First-principles data

We ran DFT-r2SCAN on dissolved Ta in V2N [P-31m] (rich limits set by the pure elements or spontaneous vacancies, ignoring other compounds) (remark: this method missed its lab check) and found that its activation energy for V-vacancy-mediated diffusion at equilibrium under V-rich conditions, referenced to the most stable site is 5.33 eV and its equilibrium activation energy Q for diffusion via V vacancies in the N-rich limit, measured from its lowest-energy site is 3.68 eV.
When dissolved Mg in VN [P-6m2] (rich limits set by the pure elements or spontaneous vacancies, ignoring other compounds) is calculated with optB86b-vdW on r²SCAN geometries (remark: the same calculation in r2SCAN missed its lab check; a structure wasn't relaxed in its final electronic state; this route is in doubt), the activation energy for V-vacancy-mediated diffusion at equilibrium under V-rich conditions, referenced to the most stable site is 6.69 eV and the equilibrium activation energy Q for diffusion via V vacancies in the N-rich limit, measured from its lowest-energy site is 3.95 eV.